First-principles data

FGa2S6Sr2Y (P-42_1m), (111)-oriented surface; r2SCAN+rVV10; surface formation energy 0.54 J m⁻²
Mg3ZnO4 (I4/mmm); r2SCAN+U, scaled to measurement; Mn²⁺ emission energy (r2SCAN+U) 1.67 eV
Bi2HgNb5Ta10 (P4/mmm); r2SCAN; modulus of rigidity (G) 30 GPa; Young modulus 80 GPa
O3ReTl (C2/c); r2SCANh; volumetric mass density 9.18 g/cc; energy above the convex hull of competing phases 50 meV per atom